| crystal | method | valence offset (film less substrate) [eV] | conduction offset (film less substrate) [eV] |
|---|---|---|---|
| P42/mnm MgF2(110) on Pm-3m LaAlO3(110) | r2SCAN+rVV10 with HSE06 band edges | -3.05 | 1.72 |
| BaO2(001) (I4/mmm)/HfZrO4(001) (P-1) [baddeleyite (001)] heterointerface | r2SCAN+rVV10 with HSE06 band edges | 1.08 | -0.432 |
| MoO3(100) (Pnma)/Al2TiO5(010) (Cmcm) heterointerface | r2SCAN+rVV10 with HSE06 band edges | -0.533 | -2.05 |
| Fm-3m NaBr(100) on Cmce Ba2PdF6(100) | r2SCAN+rVV10 with HSE06 band edges | 0.156 | 1.47 |